{"formula": "Ag ad-cluster of 6 atoms on Rh(111)", "case": "lowest form found, unreacted with the surface", "xc": "RPBE", "remark": "the same calculation in r2SCAN+rVV10 missed its lab check", "island binding energy per atom with respect to well-separated adatoms (> 0 if bound) [eV]": 0.14, "adatom detachment energy (one atom, final state an isolated adatom) [eV]": 0.21, "E_f/atom, referenced to the bulk metal [eV]": -0.09, "binding energy per atom relative to free atoms (positive = bound) [eV]": 2.11, "dissociation energy into adsorbed 4-atom and 2-atom clusters [eV]": 0.31, "dissociation energy into adsorbed 3-atom and 3-atom clusters [eV]": 0.28}
{"formula": "a 6-atom Sb cluster on bare RuO2(110)", "case": "lowest form found, unreacted with the surface", "xc": "r2SCAN+rVV10", "remark": "this method missed its lab check; a larger cell may hold a lower, longer shape; the slab's magnetism may be an artefact", "island binding energy per atom with respect to well-separated adatoms (> 0 if bound) [eV]": 0.45, "adatom detachment energy (one atom, final state an isolated adatom) [eV]": 0.68, "binding energy per atom relative to free atoms (positive = bound) [eV]": 3.34, "dissociation energy into adsorbed 4-atom and 2-atom clusters [eV]": 0.44, "dissociation energy into adsorbed 3-atom and 3-atom clusters [eV]": 0.44}